When a neutral Ir vacancy (4-fold site) in Ca2RhIr3Sn4 in P-4m2 (30-atom cell) is calculated with DFT-PBEsol, the average DOS within approximately ±0.4 eV of the Fermi level is 0.517 states/eV per atom.

When Na-site Mg in Ba2LiNaH6 in P4/mmm, no. 123 (1 out of 4) is calculated with DD-RSH-CAM (remark: doubtful), the net spin magnetization integrated over the cell is 0.250 Bohr magnetons and the maximum site-projected spin moment is 0.006 Bohr magnetons.

When a neutral vacancy on the S sublattice (site 1 of 6) in WNbS3Se in P3m1, no. 156 (periodic cell with 48 atoms) is calculated with r²SCAN+rVV10, the average displacement of first-nearest-neighbor atoms away from the defect site is -0.040 angstrom and the largest displacement of a host atom is 0.041 angstrom.

We ran DFT-PBEsol on a neutral Al-on-Ni antisite defect (site 2 of 3) in Al6Ni3Co2Rh in Amm2, no. 38 (periodic cell with 24 atoms) and found that its average DOS within approximately ±0.4 eV of the Fermi level is 0.451 states/eV per atom, its degree of spin polarisation around E_F is 1.60 %, its net spin magnetization integrated over the cell is 0.523 Bohr magnetons and its maximum site-projected spin moment is 0.215 Bohr magnetons.

We ran PET-OMat-S (machine-learned potential) on Ag3Au2Y3 in P-62m, no. 189 and found that its V/N is 23 Å^3/atom.

When a (010) slab of InAuPt2La3Mg2 in Amm2, no. 38 (19.7 Å thick layer) is calculated with DFT-PBEsol, the computed bandgap energy is 0.0 eV.

We ran SevenNet-l3i5 (machine-learned potential) on Ru substituting for Pd in L12 FePd3 in Pm-3m (1 in 24) and found that its substitutional energy is 0.8 eV.

We ran DFT (r2SCAN) on CaSn2S3 in I4/mmm and found that its heat of formation is -1.1 eV per atom.